Simulation summary

According to r2SCAN+rVV10, tetragonal As3 In4 S1 (I-42m) has an E_form of -0.34 eV per atom.
According to optB86b-vdW, Na2C13(BH4) (P3) has a volume of 9.4 A^3/atom.
According to hybrid DFT (HSE06), rhombohedral Bi2Se3 (R-3m) has a calculated band-gap energy of 0.65 eV. In the lab, it shows a band gap of 0.27 eV (tetradymite, 298 K).
At the DFT (r2SCAN) level, trigonal C40 Ge1 Si39 (P3m1) shows a magnetic moment per atom of 0.00 μB per atom.
At the DFT (r2SCAN) level, hexagonal Cu1 Ge1 S7 Tm3 (10-12) (P63) shows a surface formation energy of 0.76 J/m².
At the hybrid DFT (HSE06) level, Bi2Se2S (P-3c1) shows a calculated band-gap energy of 0.94 eV.
At the r2SCAN+rVV10 level, PbSbTeSeI (R-3m) shows an elastic shear modulus of 15 GPa and an E of 38 GPa.
According to r2SCAN+rVV10, trigonal Ga1 Te1 (P-3m1) (elements: metals) has a formation energy of the most stable exchange antisite pair of 3.03 eV.
At the HSE06+D3 level, tetragonal Ag1 Be1 Cu1 Si1 Te4 (I-4) shows a volume of 25.3 A^3/atom.
At the DFT (r2SCAN) level, the (001) surface of ReRhIr2 (Cmcm) (slab: large) shows a H2O adsorption energy using the regularized-restored SCAN (r²SCAN) functional of -0.86 eV, a NH3 adsorption energy using the regularized-restored SCAN (r²SCAN) functional of -1.47 eV and a r²SCAN relative adsorption energy ΔΔE_ads(H2O − NH3) of 0.61 eV.
According to hybrid DFT (HSE06), triclinic Cu16 Li1 O32 Y7 (P1) (remark: the magnetic order is undecided) has a maximum on-site magnetic moment of 0.77 Bohr magnetons and a net magnetization of 0.08 T.
According to HSE06, as a correction to r2SCAN+rVV10, orthorhombic Al1 Cd2 Li1 Te4 (110) (Pmn21) has a HSE06 ionization potential of the most stable surface of 5.82 eV and a HSE06 electron affinity of 3.18 eV.
At the DFT (r2SCAN) level, tetragonal As3 Hf2 Si1 (001) (P-4m2) shows a surface formation energy of 0.86 J/m².
According to G0W0 from r2SCAN (with r2SCAN's spin-orbit coupling added), trigonal As2 Cd1 Li2 Sr1 (P3m1) has a calculated spin-orbit-corrected G0W0 minimum direct gap of 1.10 eV and a calculated G₀W₀+SOC gap difference E_g(direct) − E_g(fundamental) of 0.02 eV.
At the DFT (r2SCAN) level, tetragonal Ba2 O7 Sr1 Ti2 (I4/mmm) shows a volume of 13.9 A^3/atom.
According to DFT (r2SCAN), the (10-12) surface of Mg3Zr2S5 (P63/mmc) has a work function of 3.91 eV.
According to r2SCAN+U+rVV10, LiNi4CrO6 (C2/m) has a magnetic moment per atom of 0.00 μB per atom.
At the r2SCAN+rVV10 level, tetragonal Be4 Hg1 Te5 (120) (I-4) shows a VBM depth below vacuum of 5.49 eV.
At the hybrid DFT (HSE06) level, rhombohedral Lu1 O3 Ti1 (R-3) shows a calculated minimum direct energy gap of 2.61 eV.
According to DFT (r2SCAN), the (11-20) surface of Hf3Pt2CuInGe2 (P3m1) has a surface formation energy of 2.08 J/m².
At the hybrid DFT (HSE06) level, monoclinic Al2 Se3 (Cc) shows a calculated band-gap energy of 3.05 eV. As measured, it has a band gap of 3.1 eV (α, monoclinic).
According to hybrid DFT (HSE06), monoclinic In5 Li1 Rh4 (C2/m) has a calculated band-gap energy of 0.00 eV.
According to DFT (r2SCAN), cubic Ba3 Ca1 O12 Ti4 (Im-3m) has an E_form of -3.39 eV per atom.
According to r2SCAN+rVV10, a neutral bismuth vacancy in rhombohedral Bi1 Li1 Se1 Te1 (R3m) (Bi-rich conditions) has a ΔE_f of 2.75 eV.
According to DFT (PBEsol), tetragonal Ge1 O4 Zr1 (I41/a) has a Wulff-shape surface energy Σγ_hkl A_hkl/ΣA_hkl of 1.28 J/m², an area fraction of the dominant facet family in the Wulff shape of 38 %, a flatness of the crystal's equilibrium form of 1.29, an elongation ratio of the Wulff shape of 1, an equilibrium crystal shape (ECS) sphericity Ψ of 0.94 and an E_f of a 5 nm nanoparticle of -2.538 eV per atom.
At the DFT (r2SCAN) level, cubic Co4 S8 Sn1 (100) (F-43m) (NM calculation) shows a surface formation energy of 0.36 J/m².
According to r2SCAN+rVV10, hexagonal Mo1 Se1 Te1 (10-14) (P-6m2) (remark: may be polar) has a surface formation energy of 0.84 J/m².
According to DFT (r2SCAN), orthorhombic Hf1 Li2 O3 (Cmmm) has a mass density of 6.30 g cm⁻³ and a crystal binding energy relative to isolated atoms of 6.01 eV per atom. In experiments on Hf1 Li2 O3 (Cc), the density is 6.54 g/cm³ (directly measured, not X-ray density).
According to DFT (r2SCAN), CaPd2B (P6222) has a magnetic moment per atom of 0.00 μB per atom.
At the hybrid DFT (HSE06) level, rhombohedral I12 Na1 Ru1 Sc6 (R3) shows a calculated band-gap energy of 1.19 eV.
At the DFT (r2SCAN) level, tetragonal Cu6 Ga1 Ge1 (P4/mmm) shows a volume of 12.2 A^3/atom.
According to DFT (r2SCAN), monoclinic C5 Ge1 Si4 (30-4) (P21) has a surface formation energy of 2.71 J/m².